Relaxed structures from a DFT study of a free-standing (0001) film of 10 cation layers cut from wurtzite (P63mc) ZnO; 2×2 cell, with 2 × (F⁻ added on the positive face and H⁺ added on the negative face) per 36 Å² cell

They can include metastable forms, forms that only their symmetry keeps from distorting, and reference structures, such as a clean host or a free molecule. Many lattices were held, and may come from another functional. Learned potentials proposed many of the starting structures, and made any amorphous part.

A film (2 F, 2 H, 40 O and 40 Zn atoms), relaxed in r2SCAN+rVV10:
84
Lattice="6.4613 0 0 3.2307 5.5957 0 0 0 40.3" pbc="T T F"
H 3.275 1.869 7.015
H 8.121 4.667 7.015
O 3.259 1.86 7.979
O 6.501 1.866 7.958
O 4.885 4.664 7.959
O 8.105 4.658 7.979
Zn 1.536 0.865 8.567
Zn 4.978 0.987 8.633
Zn 6.382 3.663 8.566
Zn 3.363 3.785 8.633
O 1.635 0.925 10.563
O 4.849 0.917 10.569
O 3.233 3.715 10.569
O 6.481 3.723 10.562
Zn 3.231 1.849 11.225
Zn 6.487 1.861 11.204
Zn 8.077 4.647 11.225
Zn 4.871 4.659 11.204
O 3.241 1.858 13.185
O 6.47 1.856 13.173
O 4.855 4.654 13.173
O 8.087 4.656 13.185
Zn 1.622 0.923 13.82
Zn 4.858 0.927 13.825
Zn 3.242 3.725 13.826
Zn 6.468 3.721 13.821
O 1.623 0.927 15.785
O 4.855 0.928 15.788
O 3.239 3.726 15.789
O 6.469 3.725 15.786
Zn 3.238 1.86 16.429
Zn 6.47 1.861 16.43
Zn 4.855 4.659 16.432
Zn 8.084 4.658 16.431
O 3.24 1.858 18.393
O 6.471 1.858 18.393
O 4.856 4.657 18.396
O 8.086 4.657 18.395
Zn 1.625 0.928 19.038
Zn 4.855 0.928 19.037
Zn 3.24 3.723 19.035
Zn 6.471 3.723 19.036
O 1.625 0.929 21.002
O 4.856 0.929 21.001
O 3.241 3.72 20.999
O 6.471 3.72 21
Zn 4.856 4.657 21.635
Zn 8.087 4.657 21.635
Zn 3.241 1.858 21.653
Zn 6.471 1.858 21.653
O 3.239 1.85 23.618
O 6.47 1.85 23.619
O 4.854 4.651 23.598
O 8.085 4.651 23.597
Zn 3.238 3.725 24.242
Zn 6.469 3.725 24.242
Zn 1.624 0.911 24.261
Zn 4.854 0.911 24.261
O 1.622 0.898 26.229
O 4.853 0.898 26.229
O 3.239 3.727 26.202
O 6.469 3.727 26.202
Zn 3.237 1.866 26.829
Zn 6.468 1.866 26.829
Zn 4.854 4.621 26.89
Zn 8.085 4.621 26.89
O 3.239 1.892 28.786
O 6.47 1.892 28.786
O 4.855 4.598 28.861
O 8.086 4.598 28.861
Zn 1.624 0.913 29.33
Zn 4.855 0.913 29.33
Zn 3.24 3.706 29.598
Zn 6.47 3.706 29.598
O 1.628 0.941 31.262
O 4.858 0.941 31.262
O 3.243 3.675 31.608
O 6.473 3.675 31.608
Zn 3.243 1.757 31.942
Zn 6.474 1.757 31.942
Zn 4.859 4.791 32.193
Zn 8.089 4.791 32.193
F 3.244 0.17 33.285
F 6.475 0.17 33.285
